Simulation summary

r²SCAN+U+rVV10 gives monoclinic MnZrF$_6$·5H$_2$O in C2, monoclinic a spontaneous polarization of 0.7 μC/cm2, an upper bound on the polarization switching barrier of 38.5 meV atom⁻¹, a polar double-well depth (upper bound) of 30.1 meV atom⁻¹ and an E$_{nonpolar}$ − E$_{polar}$ of 30.1 meV atom⁻¹. r²SCAN predicts that rhombohedral In1 Mg2 O6 Ta1 in R3, rhombohedral has a spontaneous polarization of 82.5 μC/cm2, an upper bound on the polarization switching barrier of 86.4 meV atom⁻¹, a polar double-well depth (upper bound) of 49.3 meV atom⁻¹, an upper bound on the ideal switching field of 56.5 MV/cm and an E$_{nonpolar}$ − E$_{polar}$ of 49.3 meV atom⁻¹. r²SCAN+U predicts that monoclinic Gd1 O3 V1 in Pc, monoclinic has a spontaneous polarization of 57.3 μC/cm2 and an upper bound on the polarization switching barrier of 16.5 meV atom⁻¹. r²SCAN+rVV10 predicts that anti-K2NiF4-type Sr$_4$Sb$_2$O has a spontaneous polarization of 0.0 μC/cm2.